Within r2SCAN, ReTl₃ClF₆ (space group P4/mbm, No. 127) is found to have an electron effective mass of 0.59 m_e.
BiNa₂CsCl₆ (space group R3, No. 146) was studied in r2SCAN+rVV10, where its electron effective mass equals 1.20 m_e.
Na3DyEr2S6 (space group C2/m) was studied in r2SCAN, where its electron effective mass equals 0.54 m_e.
Nb₃In₂Cl₉ (space group C2/m, No. 12) was studied in r2SCAN, where its electron effective mass equals 16.00 m_e.
tetragonal perovskite VPbO₃ was studied in r2SCAN+U, where its electron effective mass equals 5.80 m_e.
Zr₃Ba₂O₈ (space group C2/m, No. 12) was studied in r2SCAN, where its electron effective mass equals 1.60 m_e.
Within r2SCAN+rVV10, SnGe3Te4 (space group Pmn21) is found to have an electron effective mass of 0.42 m_e.
Within r2SCAN+rVV10, ScCeCsS₅ (space group Cmcm, No. 63) is found to have an electron effective mass of 21.00 m_e.
Within r2SCAN, TaIrO₄ (space group I4₁md, No. 109) is found to have an electron effective mass of 2.30 m_e.
BeCdSe₂ (space group Pna2₁, No. 33) was studied in r2SCAN, where its electron effective mass equals 0.20 m_e.
Within r2SCAN, GeO (space group P2₁2₁2₁, No. 19) is found to have an electron effective mass of 0.54 m_e.
Ag₆SbAsS₆ (space group R3, No. 146) was studied in r2SCAN, where its electron effective mass equals 0.46 m_e.
VLi₂OF₄ (space group Cc, No. 9) was studied in r2SCAN+U, where its electron effective mass equals 4.40 m_e.
C6H15NO4 (space group P-3) was studied in r2SCAN+rVV10, where its electron effective mass equals 1.60 m_e.
Tl2Pb(TeO3)2 (space group R-3m) was studied in r2SCAN+rVV10, where its electron effective mass equals 0.51 m_e.
Within r2SCAN, Sm3MnAlS7 (space group P63) is found to have an electron effective mass of 2.80 m_e.
Within r2SCAN, NdLiGeO₄ (space group Pbcn, No. 60) is found to have an electron effective mass of 0.49 m_e.
Within r2SCAN+rVV10, C₆H₆ClN₃ (space group P2₁/c, No. 14) is found to have an electron effective mass of 3.80 m_e.
C₂₀H₂₀Cl₂N₂O₄ (space group P-1, No. 2) was studied in r2SCAN+rVV10, where its electron effective mass equals 48.00 m_e.
Bi₂HgNa₄ (space group R-3m, No. 166) was studied in r2SCAN+rVV10, where its electron effective mass equals 0.14 m_e.
Bi₂NaCl₇ (space group P-1, No. 2) was studied in r2SCAN+rVV10, where its electron effective mass equals 1.20 m_e.
Within r2SCAN+rVV10, RbNaTcBr6 (space group P-31c) is found to have an electron effective mass of 12.00 m_e.
CaY2MoO6 (space group P1) was studied in r2SCAN+U, where its electron effective mass equals 7.70 m_e.
Within r2SCAN, Li3Lu(BO3)2 (space group P21/c) is found to have an electron effective mass of 0.62 m_e.
Within r2SCAN, GaZrF5 (space group P21/c) is found to have an electron effective mass of 3.30 m_e.
Within r2SCAN+U, Na3NiCo3O8 (space group R-3m) is found to have an electron effective mass of 1.40 m_e.
Within r2SCAN, KBa4Ti5O14F (space group P4/mmm) is found to have an electron effective mass of 0.88 m_e.
Within r2SCAN, SnPbHg₂Cs₄ (space group Amm2, No. 38) is found to have an electron effective mass of 0.67 m_e.
SnCdCu₂Se₃S (space group Cm, No. 8) was studied in HSE06 + spin-orbit coupling, where its electron effective mass equals 0.11 m_e.
Within r2SCAN+rVV10, SnP₂O₆ (space group Pbca, No. 61) is found to have an electron effective mass of 0.86 m_e.
Within r2SCAN+U, Co₂Ba₃O₈ (space group R-3m, No. 166) is found to have an electron effective mass of 2.70 m_e.
Within r2SCAN, ZnCuP₂O₇ (space group P-1, No. 2) is found to have an electron effective mass of 18.00 m_e.